Computed values

r2SCAN with HSE06 band edges gives Mg₆ZrO₈ (space group Fm3̄m) (remark: The perfect crystal gains by a distortion that a defect or a carrier set off in another calculation, so it is probably unstable at 0 K, and these numbers are for the undistorted form) a p type limit above valence band of 2.83 eV and a n type limit below conduction band of 1.39 eV.

r2SCAN+rVV10 predicts that PtNb₈S₂₀ (space group C2/m) has a layer spacing in the crystal of 7.37 Å and a shortest contact between layers of 3.22 Å.

DFT-r2SCAN gives Heusler Ni₂MnAl(111) surface (terminated by half a plane of Mn over Ni) a tensile surface stress averaged over directions of 1.6 N/m.

DFT-HSE06 gives Cu₂ZnGeSe₂S₂(100) surface (space group Fmm2) (terminated by half a plane of Cu₂S₂ over ZnGeSe₂, from the bulk band edges) an electron affinity of 4.79 eV.